DFT results

1. aminated (001) surface of monoclinic HfO$_2$ with 3.8 bridging NH$_2$ and 3.8 bridging OH groups per nm², surface Hf atom (bonded to 5 O and N, and to N of the adsorbate; 1.2 Å below the adsorbate-free surface's top heavy atom) beside reacted Sn(NMe2)4 (turned into C8H25N4Sn (with H from the slab, on Hf and N)), coverage 0.95 per nm²: r2SCAN on r2SCAN+rVV10 geometries (remark: the surface is metastable, as it has a lower form; other products may be lower) Bader charge on Hf in the ground state 2.61 e, final-state partial charge on Hf from Bader analysis, including the charge of the core hole 2.71 e